{"compound": "tetragonal HfTi₂Al₄", "space_group": "#139", "method": "HSE06", "density of states within about 0.2 eV of the Fermi level [states/eV per atom]": 0.504}